Calculated properties

HSE06 hybrid DFT run on interstitial hydrogen in low-density amorphous InGaZnO4 (5.24 g/cm³), site average, E_F at the conduction-band edge, referenced to ½H2 (remark: a learned potential made the glass; not checked against measurements) finished: formation energy (charge +1) = -0.63 eV, formation energy (charge -1, counting only the hydride at -1) = 0.86 eV
CCSD(T)//ωB97X-D3(BJ) run on electron-impact cracking of C2H5Br gas to CH2Br⁺ + CH3 + 2e⁻, parent molecule: bromoethane finished: thermochemical threshold energy at 0 K = 12.36 eV
r²SCAN+rVV10 run on Ru(0001), with a full layer of H in fcc hollows, C atom (bonded to 3 H and N; one of 8 alike) of intact adsorbed Hf(NMe2)4, coverage 0.99 per nm² (remark: partly dissociated, with a bond stretched by over 18%; a bond of the surface opens) finished: shortest bond length C-H = 1.09 Å, longest bond length C-H = 1.10 Å, bond length C-N = 1.45 Å, height above the adsorbate-free surface's top heavy atom = 3.8 Å
LDA on r²SCAN+rVV10 geometries run on wurtzite AlN with Zn replacing Al at the 180° domain wall on (10-10), IDB* boundary (zigzag), defect carrying charge -1, sheet density of one defect per 93 Å², wall translated with a flat profile (remark: not checked against measurements) finished: barrier for the same area of wall without the defect = 2.976 eV
transition-state theory on r²SCAN+rVV10 run on amorphous SiO2 with 4.1 F per nm², etch step (*O)2SiF2 + HF(g) + HF(g) → (*O)SiF3 + *OH + HF(g) (HF breaking the Si-O back bond, with a second HF as the proton's relay), at the Si that starts bonded to F at 1.56, F at 1.58, O at 1.60 and O at 1.61 Å, whose 1.61 Å bond breaks, 1.45 nm² cell (remark: this method missed its lab check on barriers; a lower adsorbed state, with the proton already passed, may exist; one patch of a glass that a learned potential made; one site of one small amorphous model; the surface is metastable, as it has a lower form) finished: log10 of the rate constant of crossing the barrier in s⁻¹ (from the adsorbed state, 25 °C) = 1.1, log10 of the rate constant of crossing the barrier in s⁻¹ (from the adsorbed state, 250 °C) = 5.6, log10 of the rate constant of crossing the barrier in s⁻¹ (from the adsorbed state, 600 °C) = 7.9
r²SCAN ΔSCF on r²SCAN+rVV10 geometries run on bare C54-TiSi2(001), C atom (bonded to 2 O and C, and to Si of the surface) of intact adsorbed EtCOOH, coverage 0.64 per nm² (remark: not checked against measurements; the thin slab distorts; the surface is metastable, as it has a lower form; a bond of the surface opens) finished: core-level C 1s binding-energy shift (relative to C bonded to 2 O and C in gaseous EtCOOH, after adding the adsorbate-free surface's work function) = -3.98 eV, initial-state part of the C 1s shift (relative to C bonded to 2 O and C in gaseous EtCOOH, after adding the adsorbate-free surface's work function) = -0.36 eV, final-state (screening) part of the C 1s shift (relative to C bonded to 2 O and C in gaseous EtCOOH, after adding the adsorbate-free surface's work function) = -3.62 eV
HSE06 on r²SCAN+rVV10 geometries run on Pca2_1 Hf0.5Zr0.5O2 (010) slab in vacuum (6 cation layers), polarization along the c axis, alternating Hf/Zr layers, coverage of 2 H2O per 27 Å² on each surface (remark: not checked against measurements) finished: energy relative to the bulk monoclinic (P21/c) phase and free H2O at 0 K = 58.7 meV per cation, energy of the crystal that it was cut from relative to the bulk monoclinic (P21/c) phase = 66.5 meV per cation
rev-vdW-DF2//r²SCAN+rVV10 run on clean In2O3(111), bixbyite (D5_3) structure, reaction InCl3(N2H4)* + N2H4(g) → InCl3(N2H4)2* at a top In atom (originally bonded to 5 O), surface unit cell of 1.78 nm² (remark: not checked against measurements; a state may be metastable) finished: reaction energy of the ligand's uptake = -1.29 eV
collision-limit rate theory on ωB97M-V//ωB97X-D3(BJ) run on vapor-phase conversion of TiCl4 and AlI3 into TiCl3I and AlClI2 by exchange of ligands (remark: not checked against measurements; no saddle was found, and the real rate may be far lower) finished: log10 of an upper bound on the rate constant in cm³ molecule⁻¹ s⁻¹ (100 °C, high-pressure limit) = -9.8, log10 of an upper bound on the rate constant in cm³ molecule⁻¹ s⁻¹ (200 °C, high-pressure limit) = -9.7, log10 of an upper bound on the rate constant in cm³ molecule⁻¹ s⁻¹ (300 °C, high-pressure limit) = -9.7, log10 of an upper bound on the rate constant in cm³ molecule⁻¹ s⁻¹ (400 °C, high-pressure limit) = -9.6
r²SCAN+rVV10 run on clean (110) surface of molybdenum, reaction C2H5S* + H2 → C2H6S + H* at a full inhibitor layer of diethyl sulfide (bound by Et2S → C2H5S* + C2H5*; 2.6 per nm²), 1.54 nm² surface unit cell (remark: this method missed its lab check on layers' densities and losses; the reference surface relaxed to a lower form) finished: reaction energy (from the separated reactants to the adsorbed products) = 0.26 eV, reaction energy (from the separated reactants to the separated products) = 1.87 eV, desorption energy of the gaseous product = 1.61 eV
DFT (PBEsol) run on bare monoclinic HfO2(-111), band of the rock of CH3 bonded to Si (mixed with the antisymmetric Si-C stretch of CH3 bonded to Si; the 3rd highest in wavenumber of 3 such; 3 modes per cell) at the reacting site after the step SiMe3(NMe2) → SiMe3* + NMe2*, 1.3 nm² cell (remark: such values missed their lab check in r2SCAN+rVV10; the product may have lower forms) finished: harmonic wavenumber (intensity-weighted mean) = 655 cm-1
r²SCAN+rVV10 run on layered hexagonal GaN alloyed with Zn and Hf (4.17% and 4.17% of the cation sublattice, respectively), flat layers imposed, zero pressure, one Ga44Zn2Hf2N48 SQS finished: volume per cation site = 22.49 Å³, c/a ratio = 1.417
transition-state theory on optB88-vdW//r²SCAN+rVV10 run on clean (111) surface of copper, reaction Hf(NMe2)4 → C8H23HfN4* + H* (by C-H scission; Hf(NMe2)4 = tetrakis(dimethylamido)hafnium) at a full inhibitor layer of HCOOH (bound by HCOOH → CHO2* + ½ H2; 6.7 per nm²), less one molecule per cell,, 1.48 nm² slab cell, gas phase at 10 Pa (remark: not checked against measurements; an unconfirmed saddle; assumes that the H is carried off; the inhibitors move aside, over an unknown barrier; with estimated vibrations) finished: log10 of the net rate per site in s⁻¹, ignoring competing reactions (150 °C) = 4.1, log10 of the net rate per site in s⁻¹, ignoring competing reactions (250 °C) = 4.1, log10 of the net rate per site in s⁻¹, ignoring competing reactions (350 °C) = 4.0
transition-state theory with Eckart tunneling on ωB97M-V//ωB97X-D3(BJ) run on gas-phase oxidative addition of CH4 to CuCl to form CuH(CH3)Cl (remark: this method missed its lab check on rates; needs a change of spin, so may be far slower; may be far slower at low pressure; a path in another spin may be far faster) finished: log10 of the rate constant in cm³ molecule⁻¹ s⁻¹ (100 °C, triplet path, high-pressure limit) = -60.1, log10 of the rate constant in cm³ molecule⁻¹ s⁻¹ (200 °C, triplet path, high-pressure limit) = -49.7, log10 of the rate constant in cm³ molecule⁻¹ s⁻¹ (300 °C, triplet path, high-pressure limit) = -42.7, log10 of the rate constant in cm³ molecule⁻¹ s⁻¹ (400 °C, triplet path, high-pressure limit) = -37.8
ωB97M-V/SMD//B3LYP-D4 run on acidic Si–O hydrolysis (cluster: SiF3-OSi(OH)3, model for: SiO2, etchant: aq. H3O⁺), 3 extra explicit H2O, [etchant] = 1 M, associative pathway (remark: this method missed its lab check; probably too high, as the hydronium must stay beside the bond) finished: Gibbs energy of the third intermediate relative to the separated reactants (adduct, 25 °C) = 59.9 kJ/mol, Gibbs energy of the fourth transition state relative to the separated reactants (Si-O breaks, 25 °C) = 66.4 kJ/mol, Gibbs energy of the product complex relative to the separated reactants (25 °C) = 49.6 kJ/mol
PBE0-D3(BJ) run on gaseous Fe(iPrCp)2 finished: dipole moment = 0.34 D, HOMO energy = -5.74 eV, calculated HOMO-LUMO gap = 5.54 eV, zero-point energy = 892.2 kJ/mol, standard entropy at 298 K = 532 J/(mol K), harmonic wavenumber of the strongest infrared band = 3126 cm-1